Calculated properties

KAcPoTe (P-6m2) by PBEsol, Reuss's bound at 300 K -> PBEsol Reuss bulk modulus K_R at 300 K 21 GPa